Computed values

* Co in P63/mmc, triangular 10-atom Co island on the (0001) surface, unreconstructed, one layer high on the crystal's own sites, 6×6 cell, bounded by A steps (square microfacets): PBEsol vacuum work function 4.56 eV
* Ni in Fm-3m, (553) surface, unreconstructed, vicinal to (111): r²SCAN+rVV10 on rescaled PBEsol geometries (remark: not checked against measurements) vacuum work function 4.71 eV [experiment: Ni (Fm-3m): work function = 4.91 eV (approximate, photoelectric threshold)]
* Mo in Im-3m, cleavage through a sheet of Mn on Mo sites in the (100) plane, 2.52 Mn per nm² or 1 per 4 primitive cells of the plane, neutral cell, cut between atomic planes 1.58 Å apart, with Mn on the relaxed surface after cleaving: r2SCAN (remark: r2SCAN probably overstates the clean faces' magnetism) vacuum work function (of the face with Mn) 3.71 eV